Computed values

Within r2SCAN on HSE06 geometries, a substitutional Os impurity at the In site in bixbyite In<sub>2</sub>O<sub>3</sub> (charge +1, spin 1, on the In site with 6 O at a mean 2.18 Å, about Ci symmetry, nucleus: In with 6 O at 2.12 to 2.29 Å, 3.35 Å from the atom with the most spin, mean of 2 alike) (remark: the isotropic part lacks core polarization) is found to have a Fermi contact hyperfine parameter a of ¹¹⁵In of 125 MHz and a ¹¹⁵In dipolar hyperfine coupling T (A∥ = A<sub>iso</sub> + 2T) of 3.27 MHz.

Within r2SCAN on HSE06 geometries, Ga on P's site in zinc-blende InP (space group F-43m) (charge -1, spin 1/2, about C1 symmetry, nucleus: In with 3 P at 2.55 to 2.58 Å and 1 Ga at 2.68 Å, 2.68 Å from the atom with the most spin) (remark: the isotropic part lacks core polarization; in a test radical the isotropic part was over 25% off the all-electron value) is found to have a Fermi contact hyperfine parameter a of ¹¹⁵In of 851 MHz and a ¹¹⁵In dipolar hyperfine coupling T (A∥ = A<sub>iso</sub> + 2T) of 99.4 MHz.